Calculated properties

We ran LAK on ScNiSi3 in Cmmm (r2SCAN structure, axes c < a < b) and found that its ballistic-limit conductance per cross-sectional area, current crossing the (111) plane is 0.441 ×10¹⁵ S/m².

We ran r2SCAN+rVV10 on the etch step (*O)3Si(CH3) + HF(g) + HF(g) → (*O)2SiF(CH3) + *OH + HF(g) (HF breaking the Si-O back bond, with a second HF as the proton's relay) on amorphous SiO₂ with a surface Si-CH₃ density of 4.1 nm⁻² (Si site, reactant r(Si-O) = 1.62, 1.64, 1.67 Å and r(Si-C) = 1.85 Å, rupture of the 1.62 Å bond, A_cell = 1.45 nm²) (remark: may include the release of crowding strain; one patch of a glass that a learned potential made; one site of one small amorphous model) and found that its final-state length of the newly formed Si–F bond is 1.59 Å and its final-state length of the newly formed O–H bond is 0.96 Å.

We ran hybrid DFT (HSE06) on the Sb_Si defect in orthorhombic N₂OSi₂ in Cmc2₁, no. 36 (remark: a charge may not be stable; the carriers may be the host's own; a further charge may be stable; this method missed its lab check) and found that its lower end of the stable charge-state range is -5 e.

When an isolated system of one neutral calcium atom and one neutral antimony atom (lowest-energy electronic state found) is calculated with scalar-relativistic r2SCAN, the E(next) − E(lowest) for the electron configurations found at R = 0.25 Å is 0.53 eV, the E(next) − E(lowest) for the electron configurations found at R = 0.4 Å is 0.21 eV, the E(next) − E(lowest) for the electron configurations found at R = 0.45 Å is 0.27 eV, the E(next) − E(lowest) for the electron configurations found at R = 0.5 Å is 0.43 eV, the E(next) − E(lowest) for the electron configurations found at R = 0.6 Å is 0.30 eV and the E(next) − E(lowest) for the electron configurations found at R = 0.8 Å is 0.38 eV.

When low-density amorphous InGaZnO₄ (mass density 5.24 g/cm³) containing an H_i defect is calculated with DD-PBE0 (remark: a learned potential made the glass; not checked against measurements), the standard deviation over sites of the (+1/-1) transition level (only hydride configurations counted for charge -1) is 0.19 eV.

When F bound to the Co vacancy in cubic CoSi in P2₁3, no. 198 (F in 1-fold Si coordination) is calculated with DFT (r2SCAN), the ħω_min of the three F normal modes (frozen host) is 23 meV, the intermediate ħω of the three localized F modes in a rigid host lattice is 29 meV and the ħω_max of the three F modes (fixed host) is 54 meV.

We ran ωB97M-V//ωB97X-D3(BJ) on the gas-phase dissociative ionization e⁻ + NbF4(NHMe) → NbF3(NHMe)⁺ + F + 2 e⁻ (remark: not checked against measurements) and found that its thermodynamic threshold energy at 0 K is 12.52 eV.

When the reaction TiNI2* → TiI2* + N* on N/Ti-terminated TiN(100) is calculated with RPBE//rev-vdW-DF2 (remark: this method puts whole depositions too far uphill), the reaction energy relative to isolated adsorbed species, without coadsorbate interactions is 2.94 eV.

When B on Al's site in AlSb in F-43m (neutral, 1e20 defects/cm³) is calculated with r2SCAN + T-matrix and Boltzmann transport (remark: this method missed its lab check), the κ_lat(200 K) is 50.3 W m⁻¹ K⁻¹, the κ_lat(400 K) is 27.1 W m⁻¹ K⁻¹ and the κ_lat(600 K) is 18.4 W m⁻¹ K⁻¹.

When the reaction O-H* + MoO2Cl2 → O-MoO2Cl* + HCl at a full inhibitor layer of acetic acid (bound by AcOH + OH* → C2H3O2* + H2O; 5.7 per nm²), less one molecule per cell, on wurtzite CoO(0001) with 5.7 bridging OH per nm² (a model of cobalt's native oxide) (1.40 nm² cell) is calculated with HSE06-D3(BJ)//r2SCAN+rVV10 (remark: not checked against measurements; a higher saddle may lie on the way), the E_TS − E(separated reactants) is -0.94 eV, the transition-state energy relative to the adsorbed state is 0.83 eV and the ΔE_TS, inhibited minus uninhibited surface, each at its best site is 0.58 eV.

When the Ba_Hf defect in monoclinic HfO₂ in P2₁/c, no. 14 (spin magnetic moments of 1 and 0 μB in charge states -1 and -2, respectively) is calculated with hybrid DFT (HSE06) (remark: one charge is never the lowest (negative U); such energies were too low in their lab check), the vertical emission energy for radiative electron capture at charge state -1 is 2.56 eV and the vertical photoionization energy for electron emission from charge state -2 is 5.37 eV.

When shear displacement by [001] across the (010) plane in orthorhombic HfSi₂ in Cmcm, no. 63 (cut between planes with d = 1.55 Å, axes chosen so that b > a > c) is calculated with RPBE on r2SCAN geometries (remark: not checked against measurements), the γ_us (normal relaxation only) is 1775 mJ/m².

We ran r2SCAN ΔSCF on r2SCAN+rVV10 geometries on a Cl atom (in Cl3Hf; bonded to Hf; Cl-Hf 2.29 Å) of the adsorbed product of the step HfCl4 → HfCl3* + Cl* on bare Ge(100) in the p(2×2) buckled-dimer reconstruction (adsorbed at a surface density of 0.78 × 10¹⁴ per cm²) (remark: its lab check passed, but had no case like this; the product may have lower forms; less sure, as electrons probably drifted into a level that the hole pulls down) and found that its BE(Cl 2p3/2) relative to E_vac of the surface prior to adsorption (single-line experimental calibration) is 203.98 eV.

When a lone Ir adatom at an A-type step edge on the Ir(111) surface is calculated with transition-state theory on RPBE with r2SCAN+rVV10's prefactor (remark: the same calculation in r2SCAN+rVV10 missed its lab check on barriers), the terrace diffusion hop rate per path at 25 °C is 1.2e+06 s⁻¹, the terrace diffusion hop rate per path at 100 °C is 2.3e+07 s⁻¹, the terrace diffusion hop rate per path at 250 °C is 6.5e+08 s⁻¹ and the terrace diffusion hop rate per path at 400 °C is 4.1e+09 s⁻¹.

We ran rev-vdW-DF2//r2SCAN+rVV10 on adsorbed BiCl₃ on hydroxylated alpha-Al₂O₃(0001), 15.3 bridging OH/nm² (intact molecule, surface coverage 0.73 nm^-2) (remark: not checked against measurements) and found that its ΔE_ads (negative means binding) is -1.92 eV.

When cubic AgInLi₂ in F4̄3m, no. 216 (r²SCAN geometry) is calculated with HSE06 + Boltzmann transport with a constant mean free path (remark: the same calculation in r2SCAN missed its lab check), the effective carrier density derived from the magnitude of the averaged Hall coefficient at 295 K is 9.35 ×10²² cm⁻³ and the Hall mobility at 295 K divided by the mean free path in nm is 0.686 cm²/Vs.

When the Cu_Zr defect in monoclinic O₂Zr (charge 0, spin 1/2, about C1 symmetry, nucleus: O with 3 Zr at 2.08 to 2.18 Å and 1 O at 2.38 Å, 2.38 Å from the atom with the most spin) is calculated with r2SCAN on HSE06 geometries, the nuclear quadrupole coupling constant of ¹⁷O is -2.69 MHz and the N↑ − N↓ in the atom's Voronoi cell is 0.191 electrons.

When the fcc-Ir(111)/C11b-WSi₂(110) interface (stack given from the bottom up, 3/1 in-plane cell matching, maximum strain 2.3%, parallel close-packed rows) is calculated with r2SCAN + Landauer transport (remark: this method missed its lab check on sharp joins of pure metals; an idealized interface; sensitive to the cell, as the crystal has few channels), the resistance-area product is 11.3 fΩ m², the average electron reflection coefficient, incident from the bottom Ir is 96.7 %, the mean reflection probability, electrons incident from upper WSi₂ is 50.7 % and the Landauer conductance divided by cross-sectional area is 0.06540 ×10¹⁵ S/m².

When atomic oxygen adsorbed on Si-terminated NiSi₂(111) is calculated with rev-vdW-DF2, the net charge of the adsorbed species by Bader analysis is -1.35 e, the work function change upon adsorption at one adsorbate per 1.15 nm² is 0.73 eV and the harmonic ν_max of the adsorbate is 866 cm⁻¹.

When W at an Ta site in a-Ta₅₀Si₂₀N₃₀ (averaged over sites) is calculated with DFT (r2SCAN) (remark: not checked against measurements; a learned potential made the glass), the substitutional defect formation energy (bulk W and bulk Ta reservoirs) is 1.13 eV.

When Cl⁻ formation from gaseous TiCl₃(NH₂) by electron-induced ion-pair dissociation, leaving TiCl₂(NH₂)⁺ is calculated with r2SCAN-D4//ωB97X-D3(BJ) (remark: not checked against measurements), the thermodynamic threshold energy at 0 K is 8.54 eV.

We ran transition-state theory on RPBE with PBEsol's prefactor on a single Co adatom at a B step (with a triangular microfacet) of Rh(111) (remark: the same calculation in r2SCAN+rVV10 missed its lab check on barriers) and found that its single-path rate of adatom descent at the step via the hopping mechanism at 25 °C is 14000 s⁻¹, its single-path rate of adatom descent at the step via the hopping mechanism at 100 °C is 620000 s⁻¹, its single-path rate of adatom descent at the step via the hopping mechanism at 250 °C is 4.9e+07 s⁻¹ and its single-path rate of adatom descent at the step via the hopping mechanism at 400 °C is 5.5e+08 s⁻¹.

When a Zn atom (bonded to 5 O at 1.90 to 2.43 Å) in amorphous In-Ga-Zn-O (In:Ga:Zn = 3:1:2) (pristine structure from quench run 3) is calculated with HSE06 on r2SCAN geometries (remark: such values missed their lab check; a learned potential made the glass), the ⁶⁷Zn NQCC (C_Q) is -18.4 MHz.

When the reaction CoCp2 → Co(C5H5)* + C5H5* (CoCp2 = bis(cyclopentadienyl)cobalt) at a full inhibitor layer of butanethiol (bound by BuSH → C4H9S* + ½ H2; 6.1 per nm²), less one molecule per cell, on clean copper (111) surface (1.48 nm² surface unit cell, gas-phase pressure of 10 Pa) is calculated with transition-state theory on optB88-vdW//r2SCAN+rVV10 (remark: not checked against measurements; a surface atom is drawn up, over an unknown barrier; from a constrained structure, not a true saddle; the final products' energy is unknown; with estimated vibrations), the log10 of the site-normalised net rate (s⁻¹) at 150 °C, parallel reactions not considered is -37.3, the log10 of the site-normalised net rate (s⁻¹) at 250 °C, parallel reactions not considered is -30.1 and the log10 of the site-normalised net rate (s⁻¹) at 350 °C, parallel reactions not considered is -25.2.